- Ge2 Mo1 Pt2 Si1(010) surface [Pmc2$_1$, No. 26], film thickness 9.3 Å: PBEsol+DMFT largest lasting moment of a d shell in the paramagnet 0.388 μB, largest instantaneous moment of a d shell 1.813 μB, mass enhancement of the quasiparticles 1.216
- Bi2 Ni3 Te2(001) surface [C2/m, No. 12], film thickness 11.5 Å: PBEsol+DMFT largest lasting moment of a d shell in the paramagnet 0.081 μB, largest instantaneous moment of a d shell 0.983 μB, mass enhancement of the quasiparticles 1.234
- Au1 Ga2 Mn1 Rh4 [P4/mmm, No. 123], neutral Au-site vacancy, cell size N$_{atoms}$ = 32: PBEsol+DMFT largest lasting moment of a d shell in the paramagnet 3.358 μB, largest instantaneous moment of a d shell 3.578 μB
- Al3 Cr1 Mg2 S8 [R-3m, No. 166], neutral Mg-site vacancy, cell size N$_{atoms}$ = 28: PBEsol+DMFT largest lasting moment of a d shell in the paramagnet 3.194 μB, largest instantaneous moment of a d shell 3.410 μB
- Ti4Fe5Ga [P4/mmm], (101) surface, 5.7 Å film: PBEsol+DMFT largest lasting moment of a d shell in the paramagnet 2.455 μB, largest instantaneous moment of a d shell 2.691 μB
- IrNiO4 [P2/c], (001) surface, 5.0 Å film: PBEsol+DMFT largest lasting moment of a d shell in the paramagnet 1.207 μB, largest instantaneous moment of a d shell 1.637 μB, mass enhancement of the quasiparticles 5.331
- Al4 Co3 Fe1 [P4/mmm, No. 123], Pd substitutional on Co (site 2 of 2), on 1 of 12 sublattice sites: PBEsol+DMFT largest lasting moment of a d shell in the paramagnet 0.444 μB, largest instantaneous moment of a d shell 1.668 μB
- O6 Rh2 Sr1(11-20) surface [P-31m, No. 162], film thickness 10.4 Å: PBEsol+DMFT largest lasting moment of a d shell in the paramagnet 0.456 μB, largest instantaneous moment of a d shell 1.492 μB, mass enhancement of the quasiparticles 1.270
- Bi1 Hf6 Pt1 [Pm-3, No. 200], Pd substitutional on Pt, on 1 of 4 sublattice sites: PBEsol+DMFT largest lasting moment of a d shell in the paramagnet 0.002 μB, largest instantaneous moment of a d shell 0.850 μB
- Co3Pt4Cu [P4/mmm]: PBEsol+DMFT largest lasting moment of a d shell in the paramagnet 1.500 μB, largest instantaneous moment of a d shell 1.889 μB, mass enhancement of the quasiparticles 3.140
- O4 Pd1 Ru1, film, in (010) orientation,, ~10 Å thick ({110} of the parent tetragonal lattice), outermost O replaced by C: PBEsol+DMFT largest lasting moment of a d shell in the paramagnet 1.013 μB, largest instantaneous moment of a d shell 1.796 μB
- Ag1 Au1 In2 Nb2 [Amm2, No. 38]: PBEsol+DMFT largest lasting moment of a d shell in the paramagnet 0.423 μB, largest instantaneous moment of a d shell 1.855 μB, mass enhancement of the quasiparticles 1.279
- Co1 Pt2(001) surface [Cmcm, No. 63], film thickness 9.5 Å: PBEsol+DMFT largest lasting moment of a d shell in the paramagnet 1.712 μB, largest instantaneous moment of a d shell 1.949 μB, mass enhancement of the quasiparticles 3.584
- Hg1 La1 Rh4 [F-43m, No. 216]: PBEsol+DMFT largest lasting moment of a d shell in the paramagnet 0.171 μB, largest instantaneous moment of a d shell 1.254 μB, mass enhancement of the quasiparticles 1.252
- Al1 C2 Hf1 Nb2 [P6$_3$/mmc, No. 194], neutral Hf-site vacancy, cell size N$_{atoms}$ = 48: PBEsol+DMFT largest lasting moment of a d shell in the paramagnet 0.064 μB, largest instantaneous moment of a d shell 1.684 μB
- Ga1 Mn1 Sn1(001) surface [I4/mmm, No. 139], film thickness 6.1 Å: PBEsol+DMFT largest lasting moment of a d shell in the paramagnet 2.941 μB, largest instantaneous moment of a d shell 3.242 μB
- Ge2 La1 Mn1 Pd1 [I-4m2, No. 119]: PBEsol+DMFT largest lasting moment of a d shell in the paramagnet 3.328 μB, largest instantaneous moment of a d shell 3.520 μB
- MoTlOCl4 [C2], sheet, 2 layers: PBEsol+DMFT largest lasting moment of a d shell in the paramagnet 0.899 μB, largest instantaneous moment of a d shell 1.716 μB
- Cl1 Cr2 F2 I5 Tl4 [C2/m, No. 12]: PBEsol+DMFT largest lasting moment of a d shell in the paramagnet 3.941 μB, largest instantaneous moment of a d shell 3.977 μB
- Ba1 Mn1 P1 [P4/nmm, No. 129], Se substitutional on P, on 1 of 8 sublattice sites: PBEsol+DMFT largest lasting moment of a d shell in the paramagnet 1.888 μB, largest instantaneous moment of a d shell 2.577 μB
- Bi4 O11 V2 [P-1, No. 2], neutral vanadium on the Bi site (site 2 of 2), cell size N$_{atoms}$ = 34: PBEsol+DMFT largest lasting moment of a d shell in the paramagnet 1.935 μB, largest instantaneous moment of a d shell 2.159 μB
- D03 Fe$_3$Ga: PBEsol+DMFT largest lasting moment of a d shell in the paramagnet 2.349 μB, largest instantaneous moment of a d shell 2.629 μB
- Al1 B2 Fe2 [P4/mbm, No. 127]: PBEsol+DMFT largest lasting moment of a d shell in the paramagnet 0.806 μB, largest instantaneous moment of a d shell 1.797 μB
- Mn2 O6 Zn1(10-11) surface [P-31m, No. 162], film thickness 11.9 Å: PBEsol+DMFT largest lasting moment of a d shell in the paramagnet 2.604 μB, largest instantaneous moment of a d shell 2.912 μB